Simulation summary

formula & symmetry & case & functional & result \\
\hline
Mg$_{3}$Zn$_{2}$Ga$_{3}$ & Cmcm & (0 1 0) surface plane & r²SCAN & E$_{vac}$ − E$_{F}$ 3.81 eV \\
AgNbS$_{2}$ & P6$_{3}$mc & - & Meep, on r²SCAN+rVV10 with the gap of HSE06 & wire-grid polarizer extinction ratio at 365 nm 20.4 dB; transmittance of the wire-grid polariser at a wavelength of 365 nm 70 % \\